Calculated properties

Q: What does DFT-HSE06 give for MnNaP in R-3m, No. 166?
A: The calculated minimum direct band gap is 1.74 eV.